Calculated properties

tetragonal Ge₂P₂Sr (P4₂mc) / r²SCAN / V_zz at the P nucleus: -7.73 ×10²¹ V/m² / η of the EFG at P: 0.60
COSCl2 (P21/c) / r2SCAN+rVV10 / V_zz at the C nucleus: -2.94 ×10²¹ V/m² / η of the EFG at C: 0.41 / V_zz at the O nucleus: -11.8 ×10²¹ V/m² / η of the EFG at O: 0.08 / O NQCC (absolute value): 7.30 MHz / highest O NQR frequency: 2.19 MHz